Simulation summary

Y3Mg50Zr in P3m1 by DFT (r2SCAN) (remark: the magnetic order is undecided) => magnetization M 0.0 Bohr magnetons per atom
BiZnAgY<sub>5</sub> in Fmmm by DFT (r2SCAN) => magnetization M 0.0 Bohr magnetons per atom
Tc<sub>2</sub>MoSi in P4<sub>2</sub>/n by DFT (r2SCAN) => magnetization M 0.0 Bohr magnetons per atom
CaScHf2N4 in P63/mmc by DFT (r2SCAN) => magnetization M 0.0 Bohr magnetons per atom